| Formula | Symmetry | Method | Result |
|---|---|---|---|
| HfMn4Pt15 | P4/mmm | r2SCAN | unsigned on-site spin magnetic moment (Mn, w/ SOC) 4.08 μB; net spin magnetisation including spin-orbit coupling 18.27 μB per formula unit |
| PdUCl6 | C2/m | r2SCAN+rVV10 | unsigned on-site spin magnetic moment (Pd, w/ SOC) 0.66 μB; unsigned on-site spin magnetic moment (U, w/ SOC) 1.10 μB |
| FeSnF4 | P21/c | r2SCAN+U | unsigned on-site spin magnetic moment (Fe, w/ SOC) 3.43 μB |
| Ac6OsO12 | R-3, no. 148 | r2SCAN | unsigned on-site spin magnetic moment (Os, w/ SOC) 0.86 μB; net spin magnetisation including spin-orbit coupling 1.90 μB per formula unit |
| La3NpO4Cl4 | P4mm, no. 99 | r2SCAN | unsigned on-site spin magnetic moment (Np, w/ SOC) 3.30 μB; net spin magnetisation including spin-orbit coupling 3.87 μB per formula unit |
| Ti5RhSb2 | I4/mcm, no. 140 | r2SCAN | unsigned on-site spin magnetic moment (Ti, w/ SOC) 0.48 μB |
| CrSbF10 | P21/c, no. 14 | r2SCAN+U+rVV10 | unsigned on-site spin magnetic moment (Cr, w/ SOC) 0.83 μB; net spin magnetisation including spin-orbit coupling 1.00 μB per formula unit |
| Fe3Ta2S8 | Pbam, no. 55 | r2SCAN | unsigned on-site spin magnetic moment (Ta, w/ SOC) 0.16 μB; net spin magnetisation including spin-orbit coupling 6.00 μB per formula unit |
| Rh2Pt3 | I4/mmm | r2SCAN | unsigned on-site spin magnetic moment (Rh, w/ SOC) 0.52 μB |
| Cs2Mn3I8 | C2/m, no. 12 | r2SCAN+U+rVV10 | unsigned on-site spin magnetic moment (Mn, w/ SOC) 4.62 μB |
| BaNpO3 | Pm-3m | r2SCAN | unsigned on-site spin magnetic moment (Np, w/ SOC) 2.42 μB |
| UNpZr2N4 | P2/m, no. 10 | r2SCAN | unsigned on-site spin magnetic moment (U, w/ SOC) 1.28 μB; unsigned on-site spin magnetic moment (Np, w/ SOC) 2.74 μB; net spin magnetisation including spin-orbit coupling 4.87 μB per formula unit |